Computed values

crystal  space group  system  functional  remark  result
BaPd₂Au intermetallic  R3̄m  -  PBEsol  -  DOS near E_F (about ±0.2 eV) 0.384 states/eV per atom; Fermi-surface average of v_F 7.431 10⁵ m/s; G_Hill 24.27 GPa; Young's modulus (Voigt–Reuss–Hill average) 64.24 GPa; C11 163.4 GPa; C12 56.47 GPa
stannite-type CZTS  -  +1.5% strain applied along the [100] axis  AM05  doubtful: the gap is so narrow that the bands may be crossed or inverted  calculated energy band gap 0.1 eV
HfTiGe₂O₈  I4̄  8 GPa  vdW-DF3-opt1  -  V/N 10 Å³/atom
BaAl₂Te₄ (barium aluminum telluride)  I422  -  PBEsol  without LO-TO splitting  highest phonon wavenumber at q = 0 (without LO–TO splitting) 343 1/cm
CdMg4SSe4  I-4m2  -  PET-OMat-S (machine-learned potential)  -  ΔH_f -1.2 eV/atom
LiTlCl₂ (lithium thallium chloride)  Cmcm  -  HSE06  -  calculated E_g (direct) 4.672 eV
Ca₃La₃AlGa₂Si₃  C2  -  rVV10  -  DOS near E_F (about ±0.4 eV) 0.579 states/eV per atom
CsOsF6  R-3  -  HSE06  -  calculated energy band gap 3.7 eV